DFT results

NaNbS2 (P63/mmc), -2.4% biaxial strain in the (10-10) plane / AM05 / computed band gap: 0.66 eV
chalcopyrite copper indium diselenide, under uniaxial strain of +0.75% in the [110] direction / PBEsol+D3(BJ) / computed band gap: 0.00 eV [experimental value: unstrained CuInSe2 (chalcopyrite, I-42d): band gap 1.01 eV (300 K)]
AgCu7O4 (C2/m, monoclinic) / PBE0 / computed band gap: 2.60 eV
cubic perovskite barium zirconate, (110)-plane biaxial strain: +1.2% / GW (G₀W₀@PBE) / computed band gap: 4.43 eV [experimental value: unstrained BaZrO3 (cubic perovskite, Pm-3m): band gap 5.3 eV]